Simulation summary

RPBE on r2SCAN geometries predicts that Si_i migration in Ta5N6 [P63/mcm] (remark: not checked against measurements; a lower path may be missing; may be a little too low, as the path may rely on the cell's periodic images) has an activation energy for migration within the (001) plane of 3.00 eV, an upper bound on the migration barrier for three-dimensional diffusion of 7.70 eV and a highest saddle-point energy along the Si diffusion path relative to bulk Si of 6.10 eV.